Simulation summary

According to PBEsol, CsYHgSe3 (Cmcm) has a m$_{e}$* of 0.21 m0.
According to optB86b-vdW, ordered Na$_{0.5}$K$_{0.5}$Ta$_{0.5}$Nb$_{0.5}$O$_{3}$ (R3, rhombohedral) has a m$_{e}$* of 0.57 m0.
According to WC, MgCaO$_{2}$ (R-3m, rhombohedral) ((11-20) in-plane biaxial strain of +2%) has a m$_{e}$* of 0.36 m0.
According to LAK, LiBiO3 (R3c) has a m$_{e}$* of 0.48 m0.
At the PBEsol level, ordered Ba$_{0.5}$Sr$_{0.5}$ZnOS (Amm2, orthorhombic) ((001) in-plane biaxial strain of -1.5%) shows a m$_{e}$* of 0.43 m0.
According to PBE, ZnV2O6 (C2/m) (remark: doubtful) has a m$_{e}$* of 2.81 m0.
At the revPBE level, ScBiO$_{2}$Se (I4mm, tetragonal) shows a m$_{e}$* of 0.32 m0.
At the r²SCAN level, BaMgTe$_{2}$O$_{7}$ (Ama2, orthorhombic) (+1.5% uniaxial strain parallel to [100]) shows a m$_{e}$* of 1.03 m0.